When CdHg2Zn2Se5 (No. 160) (biaxially strained by +2.4% in the (0001) plane) is calculated with Stillinger-Weber (force field), the volume is 26.4 A^3/atom.

We ran r²SCANh on Cu2CdGeSe3S (P1) and found that its volume is 22.2 A^3/atom.

When PdPtNi2GeSi (No. 99) is calculated with HSEsol, the theoretical band-gap energy is 0.00 eV.

We ran rMS-RPBEl on Ag3ZnIn2 (No. 123) and found that its volume is 18.8 A^3/atom.

We ran PBEsol on ordered Si0.5Ge0.5 (No. 53) and found that its volume is 21.3 A^3/atom.

We ran r2SCAN on Na2Li2ZrO4 (No. 12) and found that its static k value is 10.9.

We ran PBEsol on BaCaAuGa (No. 160) and found that its enthalpy of formation is -0.53 eV/atom.

When LiNaZnS2 (No. 15) is calculated with PBEsol, the static k value is 7.1.